r2SCAN gives SnSi₃ (P2/m) (fixed GeSi₃ cell) a mean nearest-neighbour distance of 2.323 Å and an avg. NN distance at the Sn site (4 neighbors) of 2.486 Å.
r2SCAN predicts that V₃Zn₆Al₂Ga (C2/m) (-2.25% biaxial strain parallel to (001), zero out-of-plane strain) has a mean nearest-neighbour distance of 2.599 Å, a distance from aluminum to the closest atom in its first coordination shell of 2.602 Å and a d_max from Al to its first coordination shell of 2.677 Å.
r²SCAN+D3(BJ) predicts that V₃ZrS₅Te₃ (P3m1) (fixed Hf₃ZrS₅Te₃ cell) has a mean nearest-neighbour distance of 2.547 Å and an average distance from the V site to its first coordination shell of 2.424 Å.
r2SCAN gives CaSc₂Au₃ (P4/mmm) (fixed CaY₂Au₃ cell) a mean nearest-neighbour distance of 3.022 Å and an avg. NN distance at the Sc site (8 neighbors) of 2.989 Å.
r2SCAN predicts that Mg₂KInS₄ (I-42m) (fixed Mg₂AgInS₄ cell) has a mean nearest-neighbour distance of 2.443 Å and an avg. NN distance at the K site (4 neighbors) of 2.809 Å.
r2SCAN gives TaRh2 (Cmcm) (-3.6% biaxial strain in the (010) plane, other dimensions held) a mean nearest-neighbour distance of 2.616 Å, a distance from tantalum to the closest atom in its first coordination shell of 2.602 Å and a d_max from Ta to its first coordination shell of 3.003 Å.
HSE06 gives Cs₄Au₄Se₂TeS (Imm2) (fixed Rb₄Au₄Se₂TeS cell) a mean nearest-neighbour distance of 2.776 Å and an average distance from the Cs site to its first coordination shell of 3.843 Å.
r²SCAN+D3(BJ) predicts that 3R-niobium disulphide (+0.75% shear, axes [11-20] and [1-100]) has a mean nearest-neighbour distance of 2.469 Å, a distance from niobium to the closest atom in its first coordination shell of 2.468 Å and a d_max from Nb to its first coordination shell of 2.477 Å.